Simulation summary

crystal	case	functional	remark	result
β-Si3N4(0001) with 6.0 OH and 6.0 NH per nm², carrying the product of Ru(chd)(CO)3 → Ru(chd)(CO)2* + CO	H2 adsorbed, 1.50 nm² supercell	r2SCAN+rVV10	not checked against measurements; the reference surface relaxed to a lower form; the slab has a lower form	ΔE<sub>ads</sub> for the molecularly adsorbed state (negative = stable) -0.08 eV
pristine (100) surface of TiN	reaction CH3S* + H2 → MeSH + H* at a full inhibitor layer of methanethiol (bound by MeSH → CH3S* + ½ H2; 6.2 per nm²), 1.78 nm² supercell	r2SCAN+rVV10	this method missed its lab check on layers' densities and losses	ΔE‡ (from the adsorbed state) 0.97 eV; transition-state energy relative to the separated reactants 0.83 eV; ΔE, separated reactants → adsorbed products 0.54 eV; net reaction energy with reactants and products at infinite separation 1.50 eV; desorption energy E<sub>des</sub> of the gas-phase product 0.96 eV
a-SiO<sub>2</sub> slab with 4.1 surface OH per nm²	reaction O-[C3H9Si]* + Si(OH)(OtBu)3 → O-Si(OtBu)3* + [C3H9Si]OH (Si(OH)(OtBu)3 = tris(tert-butoxy)(hydroxy)silane) at a full inhibitor layer of (dimethylamino)trimethylsilane (bound by SiMe3(NMe2) + H* → SiC3H9* + C2H7N; 2.8 per nm²), less one molecule per cell,, 1.45 nm² supercell	r2SCAN+rVV10	one patch of a glass that a learned potential made; the slab has a lower form	shortest of the 4 reacting Si–O distances at the transition state 1.76 Å; largest of 4 reacting Si–O interatomic distances at the saddle point 2.54 Å
clean (110) surface of tungsten	reaction [C3H2N2]H* + Hf(NMe2)4 → [C3H2N2]Hf(NMe2)3* + HNMe2 (Hf(NMe2)4 = tetrakis(dimethylamido)hafnium) at a full inhibitor layer of imidazole (bound by imidazole → C3H3N2* + ½ H2; 6.1 per nm²), A = 1.48 nm², P = 10 Pa	transition-state theory on optB88-vdW//r2SCAN+rVV10	not checked against measurements; with estimated vibrations	activation energy of the reaction from the adsorbed state, from the local Arrhenius slope at 250 °C 1.25 eV; log10 of the forward rate constant from the adsorbed state (s⁻¹) at 250 °C -3.5; log10(k<sub>rev</sub>/s⁻¹) at 250 °C 12.6; log10 of the reactive sticking coefficient at 250 °C -15.4
clean (0001) surface of ruthenium	reaction Ru(tmm)(CO)3 → C7H5O3Ru* + H* (by C-H scission; Ru(tmm)(CO)3 = tricarbonyl(trimethylenemethane)ruthenium) at a full inhibitor layer of (dimethylamino)dimethyl(octyl)silane (bound by SiMe2(nOct)(NMe2) → SiC12H28N* + ½ H2; 1.9 per nm²), 1.57 nm² supercell	optB88-vdW//r2SCAN+rVV10	not checked against measurements; an unconfirmed saddle	transition-state energy relative to the separated reactants -0.11 eV; ΔE‡ (from the adsorbed state) 1.07 eV; E<sub>TS</sub>(inhibited) − E<sub>TS</sub>(uninhibited), each at its best site 2.62 eV
clean (111) surface of copper	reaction Ru(C6H6)(chd) → C12H13Ru* + H* (by C-H scission; Ru(C6H6)(chd) = (benzene)(1,3-cyclohexadiene)ruthenium) at a full inhibitor layer of butanethiol (bound by BuSH → C4H9S* + ½ H2; 6.1 per nm²), less one molecule per cell,, 1.48 nm² supercell	rev-vdW-DF2//r2SCAN+rVV10	not checked against measurements	transition-state energy relative to the separated reactants 2.51 eV; ΔE‡ (from the adsorbed state) 3.01 eV; E<sub>TS</sub>(inhibited) − E<sub>TS</sub>(uninhibited), each at its best site 2.20 eV; ΔE, separated reactants → adsorbed products 2.10 eV
AlN(0001), with NH2 on three in four of the top Al atoms and NH3 on the rest, carrying the product of Mo(PhEt)2 → Mo(PhEt)* + PhEt	reaction Mo(PhEt)* + H2 → MoH(PhEt·H)*, A = 1.00 nm², P = 10 Pa	transition-state theory on optB88-vdW//r2SCAN+rVV10	not checked against measurements; a higher saddle may lie on the way; a lower path may exist; its electronic state is in doubt; the adsorbed and transition states count from slightly different forms of the surface; the path runs on past a lower product; the polar slab has an unscreened field; the precursor's own reaction is doubtful; the product can fall back, so it assumes a further step that takes 1 s; the reference surface relaxed to a lower form; with estimated vibrations	log10 of the net rate per site in s⁻¹ at 150 °C, for this reaction in the absence of competing ones -18.5; log10 of the net rate per site in s⁻¹ at 250 °C, for this reaction in the absence of competing ones -16.9; log10 of the net rate per site in s⁻¹ at 350 °C, for this reaction in the absence of competing ones -15.8; log10 of the net rate per site in s⁻¹ at 450 °C, for this reaction in the absence of competing ones -15.0
wurtzite CoO(0001) with 5.7 bridging OH per nm² (a model of cobalt's native oxide)	reaction O-H* + MoO2Cl2 → O-MoO2Cl* + HCl at a full inhibitor layer of aniline (bound by aniline + OH* → C6H6N* + H2O; 3.6 per nm²), less one molecule per cell,, 1.40 nm² cell, gas at 10 Pa	transition-state theory on rev-vdW-DF2//r2SCAN+rVV10	not checked against measurements; the reference layer relaxed to a lower form; this method nearly closes the oxide's gap; with estimated vibrations	log10 of the forward rate constant from the adsorbed state (s⁻¹) at 400 °C 3.0